Calculated properties

We ran DFT-r2SCAN on Nd2Au5Zn5 in Pmmm (remark: 4f levels left out) and found that its calculated E_gap is 0.00 eV. We ran DFT-r2SCAN on a neutral Te vacancy in Cu2BeSiTe4 in I-4 and found that its vacancy-induced Δμ_tot is 0.00 μB. When Y3Mg2CrS8 in R-3m, rhombohedral is calculated with DFT-r2SCAN, the net magnetization is 0.00 Bohr magnetons per atom. When Sr4Ni in Cmcm, orthorhombic (no spin) is calculated with r²SCAN+rVV10, the calculated E_gap is 0.00 eV. We ran r²SCAN, against HSE06's band edges on interstitial Zn (Zn_{i}) in delta′-strontium metasilicate and found that its donor ionisation energy (E_C − E_D) is 2.44 eV, its acceptor charge transition level referenced to the VBM is 5.71 eV and its energy separation between the deepest defect level and the nearest band edge is 2.44 eV. We ran r²SCAN+rVV10 on LiCdInSe3 in Cm, monoclinic and found that its D_calc is 4.90 g/cc, its decomposition energy (negative if stable) is 9 meV per atom and its atomisation energy per atom is 3.20 eV atom⁻¹. When InB3O6 in C2 is calculated with the study of doping limits (r²SCAN, against HSE06's band edges), the n-type pinning energy below the CBM is -0.39 eV and the p-type doping limit relative to the valence band maximum is 0.74 eV. When Lu2Ir3Si in R-3m, rhombohedral is calculated with DFT-r2SCAN, the volume is 16.8 A^3/atom. When the (130) face of CsErZnSe3 in Cmcm, orthorhombic is calculated with DFT-r2SCAN, the specific surface energy is 0.32 J m-2. We ran DFT-HSE06 on Cu2MgSiSe4 in Pmn21 and found that its valence-band N_v*K* at the HSE06 level is 1.2, its HSE06 hole effective mass along the lightest direction is 0.35 mₑ, its largest eigenvalue of the HSE06 hole effective mass tensor is 1.62 mₑ, its smallest HSE06-calculated vertical energy distance from the hole band to the next band near the VB edge is 0.11 eV, its assured N_v*K* for holes (HSE06) is 1.2 and its assured HSE06 hole DOS effective mass is 0.81 mₑ. When Al4C2SeS in I-4, tetragonal is calculated with r²SCANh, the calculated minimum direct energy gap is 2.41 eV, the calculated band-gap energy (incl. SOC) is 2.37 eV, the D_calc is 3.20 g/cc and the decomposition energy (negative if stable) is 7 meV per atom. When Li2BaTe2 in I4/mmm, tetragonal is calculated with TASK, the calculated TASK band gap indirectness (E_dir − E_g) is 0.00 eV. When matlockite-type barium fluorobromide in P4/nmm, tetragonal is calculated with TDDFT on the F centre (PBE0, in an embedded cluster), the TDDFT mean energy of the F-centre absorption band is 2.58 eV, the TD-DFT energy of the lowest component of the F-centre absorption band is 2.46 eV and the energy splitting ΔE of the F center's optical absorption band in TDDFT is 0.35 eV. We ran DFT-r2SCAN on interstitial Br in TaW3 in Fm-3m and found that its excess volume of the cell with one added Br atom over the pristine cell is 27.2 Å3 and its change in total magnetic moment of the cell on adding one Br atom is 0.00 μB. When La8Ir8O23(CO) in P1, triclinic (no spin) is calculated with DFT-r2SCAN, the formation energy from the elements is -2.09 eV atom⁻¹. We ran r²SCANh on SrY2O in R-3m and found that its calculated E_gap is 0.00 eV.